crystal & symmetry & case & functional & remark & result \\
\hline
orthorhombic CaGa & #63 & - & r2SCAN & - & second-order elastic constant C$_{44}$ 42.5 GPa; second-order elastic constant C$_{55}$ 44.1 GPa; second-order elastic constant C$_{66}$ 24.8 GPa \\
hexagonal Sc$_{4}$C$_{2}$BiS & #187 & - & r2SCAN & - & second-order elastic constant C$_{11}$ 227 GPa; second-order elastic constant C$_{12}$ 69.0 GPa; second-order elastic constant C$_{13}$ 51.1 GPa; second-order elastic constant C$_{33}$ 202 GPa; second-order elastic constant C$_{44}$ 57.9 GPa \\
monoclinic Rb$_{3}$La$_{2}$NdTe$_{6}$ & #12 & - & r²SCAN+rVV10 & - & hole effective mass along b 0.52 m₀; hole effective mass along a 0.52 m₀; effective hole mass along the ab-plane normal 2.6 m₀ \\
monoclinic ScZrCoGe$_{2}$ & #12 & - & r2SCAN & - & DOS at the Fermi level 0.40 per eV per atom \\
rhombohedral Pd$_{2}$Pt$_{2}$Cu & #166 & - & r2SCAN & - & distance between the nearest platinum and copper atoms 2.54 Å; distance between the nearest palladium and copper atoms 2.66 Å \\
trigonal CsErMnCl$_{6}$ & #149 & - & HSE06 & 4f levels left out & calculated E$_{g}$^dir 5.62 eV \\
hexagonal Sc$_{3}$Ni$_{2}$In$_{4}$ & #174 & - & r2SCAN & - & distance between the nearest nickel and indium atoms 2.61 Å; distance between the nearest scandium and nickel atoms 2.70 Å; shortest In–In bond length 2.86 Å \\
hexagonal Sc$_{2}$NS & #194 & - & r2SCAN & - & B$_{0}$ 149 GPa \\
Ca3MgZn & Cmcm & - & r2SCAN & - & Im ε$_{inter}$ at ħω = 0.5 eV 47; Im ε$_{inter}$ at ħω = 0.75 eV 29; Im ε$_{inter}$ at ħω = 1 eV 19; Im ε$_{inter}$ at ħω = 1.25 eV 14; Im ε$_{inter}$ at ħω = 1.5 eV 9.6; Im ε$_{inter}$ at ħω = 2 eV 4.2 \\
V2Co2Rh & P4/mbm & - & r2SCAN & - & mean atomic volume 12 Å^3/atom \\
marcasite-type FeSe2 & Pnnm & - & r2SCAN & - & energy spacing of the two uppermost valence bands 0.21 eV \\
trigonal Sc$_{3}$MgCu$_{8}$ & #156 & - & r2SCAN & - & mean Bader effective charge Q$_{B}$ of Sc 1.51 e; mean Bader effective charge Q$_{B}$ of Mg 1.53 e; mean Bader effective charge Q$_{B}$ of Cu -0.76 e \\
triclinic C$_{11}$H$_{12}$OS$_{2}$ & #2 & - & r²SCAN+rVV10 & - & energy above the hull (EAH) 140 meV/atom; E$_{coh}$ 4.79 eV/atom; ρ$_{calc}$ 1.41 g/cc \\
EuSiN2 & I-42d & - & r2SCAN & - & 300 K effective density of valence-band states N$_{V}$ 6.8e+20 cm^-3; valence-band separation E$_{v1}$ − E$_{v2}$ within the VBM spin channel 0.00 eV; magnitude of the VBM offset between spin channels 2.25 eV \\
monoclinic CuNiTe$_{4}$ & #12 & - & r2SCAN & - & tellurium 5p occupation number per atom 4.2; normalized first moment of the occupied Te 5p projected density of states about E$_{F}$ -3.45 eV \\
monoclinic HgZn$_{2}$Te$_{3}$ & #9 & - & r²SCAN+rVV10 & - & electron effective mass for density of states calculations 0.078 m₀; N$_{C}$ (300 K) 5.5e+17 cm^-3; ΔE to next CB 0.51 eV; effective mass of holes 0.51 m₀; effective hole mass for density of states calculations 1.2 m₀; 300 K effective density of valence-band states N$_{V}$ 3.2e+19 cm^-3 \\
trigonal TaNb$_{2}$Se$_{2}$S$_{4}$ & #156 & - & r²SCAN+rVV10 & - & magnitude of the spin contribution to the tantalum magnetic moment in the presence of SOC 0.35 μB; magnitude of the spin contribution to the niobium magnetic moment in the presence of SOC 0.42 μB; net spin moment with SOC 2.28 μB per formula unit \\
triclinic Sb$_{2}$O(SO$_{4}$)(TeO$_{3}$) & #2 & - & r2SCAN & - & hole eff. mass (18° from bc-plane normal) 1.6 m₀; m*$_{h}$ (∥ [01−1]) 2.1 m₀; hole mass m$_{h}$ at 10 degrees from [1−1−1] 3.0 m₀ \\
ErWC2 & Pnma & - & r2SCAN & - & DOS at the Fermi level (SOC included) 0.29 per eV per atom \\
orthorhombic Mn$_{5}$Rh$_{6}$Zn & #71 & - & r2SCAN & - & ρλ figure of merit along the worst transport axis 31.4 ×10⁻¹⁶ Ω m² \\
monoclinic C$_{14}$H$_{12}$MnN$_{2}$O$_{6}$ & #14 & - & r²SCAN+rVV10 & - & mean atomic volume 10 Å^3/atom \\
tetragonal Zr$_{2}$IrGe$_{2}$ & #127 & - & r2SCAN & - & distance between the nearest iridium and germanium atoms 2.48 Å; distance between the nearest zirconium and germanium atoms 2.76 Å \\
rhombohedral C$_{6}$H$_{38}$B$_{2}$MgN$_{18}$ & #148 & - & r²SCAN+rVV10 & - & E$_{f}$ -0.3 eV/atom \\
Zn2TaN3 & Cmc21 & - & r2SCAN & - & electron effective mass for density of states calculations 0.87 m₀; N$_{C}$ (300 K) 2e+19 cm^-3; ΔE to next CB 0.84 eV; effective mass of holes 1.8 m₀; effective hole mass for density of states calculations 2.9 m₀; 300 K effective density of valence-band states N$_{V}$ 1.3e+20 cm^-3 \\
rhombohedral Y$_{2}$ZnTiO$_{6}$ & #146 & - & r2SCAN & - & E$_{f}$ -3.3 eV/atom \\
monoclinic Zn(HSeO$_{3}$)$_{2}$·2H$_{2}$O & #14 & - & r²SCAN+rVV10 & - & calculated E$_{g}$ 4.7 eV \\
tetragonal La$_{2}$Ni$_{4}$Ga$_{3}$Sn & #115 & 119Sn nuclear gamma resonance (NGR) spectrum & r2SCAN & - & Sn isomer shift relative to CaSnO$_{3}$ or SnO$_{2}$ 1.71 mm/s; ΔE$_{Q}$(Sn) 0.90 mm/s; tin electric field gradient (V$_{zz}$) -10.8 ×10²¹ V/m²; (V$_{xx}$ − V$_{yy}$)/V$_{zz}$ at the Sn site 0.00 \\
SrZrV2O8 & P-3m1 & - & r2SCAN & - & magnitude of e²qQ/h at the Zr site 36.6 MHz; max. NQR freq. (Zr) 11.0 MHz; vanadium electric field gradient (V$_{zz}$) -0.27 ×10²¹ V/m²; (V$_{xx}$ − V$_{yy}$)/V$_{zz}$ at the V site 0.00; magnitude of e²qQ/h at the V site 0.339 MHz; max. NQR freq. (V) 0.073 MHz \\
tetragonal La$_{2}$AgAu$_{3}$Sn$_{4}$ & #115 & - & r2SCAN & - & lanthanum electric field gradient (V$_{zz}$) 4.96 ×10²¹ V/m²; (V$_{xx}$ − V$_{yy}$)/V$_{zz}$ at the La site 0.15; magnitude of e²qQ/h at the La site 24.7 MHz; max. NQR freq. (La) 5.28 MHz; silver electric field gradient (V$_{zz}$) -5.10 ×10²¹ V/m²; (V$_{xx}$ − V$_{yy}$)/V$_{zz}$ at the Ag site 0.00 \\
tetragonal Rb$_{2}$ZnGeSe$_{4}$ & #121 & - & r²SCAN+rVV10 & - & m$_{e}$* (∥ ab) 0.51 m₀; electron effective mass along [001] 0.72 m₀ \\
CaPdScO4 & C2/c & - & r2SCAN & - & valence-band separation E$_{v1}$ − E$_{v2}$ within the VBM spin channel 0.45 eV \\
tetragonal Ti$_{4}$ZnAl$_{5}$ & #83 & - & r2SCAN & - & average interband contribution to Im(ε) in the 800–2500 nm range 38 \\